Calculated properties

Task: estimate the r2SCAN result for BaScMgSn2 (space group I-4m2).
Answer: interband ε_2 averaged over 800–2500 nm 15

Q: What does r2SCAN give for NaLiIrCl6 (space group P-31c)?
A: The ΔH_f is -1.27 eV/atom.

Q: What does r2SCAN give for Ag8Zn2Ga (space group C2/m)?
A: The Ag 4d projected DOS at the Fermi level (states/eV per Ag atom) is 0.041, the Zn 3d projected DOS at the Fermi level (states/eV per Zn atom) is 0.004, the Ga 4s projected DOS at the Fermi level (states/eV per Ga atom) is 0.099 and the Ga 4p projected DOS at the Fermi level (states/eV per Ga atom) is 0.55.

Q: What does r2SCAN+rVV10 give for the 119Sn Mössbauer parameters of GaSnSe3 (space group Cmc2_1)?
A: The tin isomer shift referenced to SnO2 or CaSnO3 is 2.72 mm/s, the electric quadrupole splitting at the tin nucleus is -0.14 mm/s, the principal component of the electric field gradient at the tin site is 1.63 ×10²¹ V/m² and the η_Q(Sn) is 0.07.